Computed values

r2SCAN+rVV10 gives Sr2GaSiP (space group P2_1/m) (calculated at 300 K) a lattice thermal conductivity (a) of 2.1 W/(m K), a lattice thermal conductivity (b) of 5.2 W/(m K) and a lattice thermal conductivity (c) of 1.9 W/(m K).
r2SCAN+U predicts that orthorhombic perovskite TbCoO3 (calculated at 300 K) has a lattice thermal conductivity of 10 W/(m K), an isotopically pure lattice thermal conductivity of 10 W/(m K), a lattice thermal conductivity in 100 nm grains of 5.8 W/(m K), a lattice thermal diffusivity of 3.3 mm²/s, an isochoric heat capacity of 3.02 MJ/(m³ K) and a heat capacity weighted anharmonic linewidth percent of frequency of 1.4.